{"formula": "TaN", "sg": "P-6m2", "case": "free-standing 0.92 nm diameter [2-1-10] nanowire, 18 atoms per repeat, as Ta9N9, in a competing spin state with moments of up to 0.25 μB that sum to 0.45 μB", "xc": "PBEsol on rescaled r2SCAN geometries", "remark": "functionals differ widely on its moments", "energy per 18-atom cell relative to the spin state with moments of up to 0.19 μB summing to 0.28 μB [eV]": 0.006}